crystal; symmetry; functional; temperature coefficient of resistivity at room temperature [% per K]; specific electrical resistance at 77 K [μΩ·cm]; 300 K resistivity of a 8 nm line along the most conductive of the three axes [μΩ·cm]; current-weighted average electron MFP ⟨ℓ⟩ at room temperature [nm]; Drude scattering time τ at room temperature [fs]; electronic thermal conductivity from the Wiedemann–Franz law at room temperature [W/m-K]
NiGe2; Cmce; r2SCAN meta-GGA; 0.36; 2.7; 23; 8.0; 10; 43
Cu2As; P4/nmm; r2SCAN meta-GGA; 0.35; 2.6; 22; 8.0; 9.1; 54
Ta4NbRh; Cmmm; PBEsol+SOC; 0.36; 1.9; 18; 10; 16; 57
PtAg7; Fm-3m; PBEsol+SOC; 0.35; 0.53; 21; 53; 48; 260
SrPt2Si; P6_222; r2SCAN meta-GGA; 0.36; 11; 89; 4.4; 10; 12